Computed values

TiPH [F-43m]; BLYP; V/N 15.0 Å^3/atom